First-principles data

amorphous SiO2 bearing 4.1 OH groups per square nanometer, C atom (in a molecule with no bond to the surface; bonded to 2 O and C) of intact adsorbed CF3COOH, surface concentration Γ = 0.69 nm⁻² by PBEsol ΔSCF on r2SCAN+rVV10 geometries (remark: not checked against measurements; one small patch, and a learned potential made the glass; the surface is metastable, as it has a lower form) → chemical shift ΔEb of the carbon 1s binding energy relative to carbon bonded to 2 oxygen atoms and to carbon in CF3COOH vapour -0.75 eV